Computed values

Formula, Symmetry, System, Functional, Result, lab value
YNi2Si2, P4/nmm, -, r2SCAN meta-GGA, mass per unit volume 5.95 g/cm3; E_compound − E_competing phases -55 meV atom⁻¹; cohesive energy E_c 5.42 eV per atom; density of states at the Fermi level 0.50 per eV per atom, -
Cs6Fe4O9, R-3, -, r2SCAN+rVV10, mass per unit volume 5.01 g/cm3; E_compound − E_competing phases 0 meV atom⁻¹; cohesive energy E_c 4.37 eV per atom, -
HfCrGe, I4/mmm, no spin, r2SCAN meta-GGA, mass per unit volume 10.59 g/cm3; cohesive energy E_c 4.96 eV per atom; density of states at the Fermi level 0.52 per eV per atom, -
Si2AsH7, Cmc21, -, r2SCAN+D4, mass per unit volume 1.58 g/cm3; E_compound − E_competing phases 35 meV atom⁻¹, -
Li2PdI6, P-31m, -, r2SCAN+rVV10, mass per unit volume 5.03 g/cm3; cohesive energy E_c 2.50 eV per atom, -
β-titanium trichloride, -, -, r2SCAN+U+rVV10, mass per unit volume 2.62 g/cm3; E_compound − E_competing phases 32 meV atom⁻¹, "TiCl3 (α, R-3): density 2.71 g/cm³ (X-ray diffraction)"
MnU2N3, Immm, -, r2SCAN meta-GGA, mass per unit volume 12.26 g/cm3; E_compound − E_competing phases 2 meV atom⁻¹; cohesive energy E_c 6.14 eV per atom; density of states at the Fermi level 0.53 per eV per atom, density 12.587 g/cm³ (from lattice constants)
UWCN, Pnma, -, r2SCAN meta-GGA, mass per unit volume 15.01 g/cm3; E_compound − E_competing phases 22 meV atom⁻¹; cohesive energy E_c 7.29 eV per atom; density of states at the Fermi level 0.35 per eV per atom, -
AgAuBr3Cl, Cc, -, r2SCAN+rVV10, mass per unit volume 6.25 g/cm3; E_compound − E_competing phases 41 meV atom⁻¹; cohesive energy E_c 2.45 eV per atom, -
LiFe2SbO6, Fdd2, -, r2SCAN+U, mass per unit volume 5.11 g/cm3; E_compound − E_competing phases 115 meV atom⁻¹, -
Li3MnBr2Cl3, Pm, -, r2SCAN+U, mass per unit volume 2.71 g/cm3; E_compound − E_competing phases 33 meV atom⁻¹, -
CsNb4Cl11, Pmma, -, r2SCAN+rVV10, mass per unit volume 3.98 g/cm3; E_compound − E_competing phases -14 meV atom⁻¹; cohesive energy E_c 4.39 eV per atom, -